Calculated properties

Calculations on the anatase polymorph of TiO2 with 1 Y and 1 V incorporated substitutionally at Ti sites for every 16 formula units (lowest-energy config. found, stress σ = 0, s.g. P1, ideal anatase axes a ≤ b) with r2SCAN+rVV10 (remark: not checked against measurements) yield a length of lattice vector a of 3.783 Å, a b-axis length of 3.797 Å, a unit-cell edge length c of 9.717 Å, a formula unit volume Vfu of 34.89 Å3 and a maximum deviation from 90° of the angles between lattice vectors of 0.5 °.
Calculations on La on Zr's site next to a vacancy of O in HfZrO4 in Pc (on the O site with 1 Hf + 2 Zr neighbours at a mean 2.11 Å, net spin 1 μB at charge +2 and 0 μB at charge +1) with HISS (remark: the host also self-traps holes; such values missed their lab check) yield a Franck-Condon photoionization energy for hole release from charge +2 of 2.34 eV.